(100) In2GaAs2Sb surface (space group I-4m2), 4.3 Å film by vdW-DF2 -> calculated band gap Eg 0.46 eV
(010) Sr4Ag surface (space group Fdd2), 11.3 Å film by GGA-PBEsol -> calculated band gap Eg 0.00 eV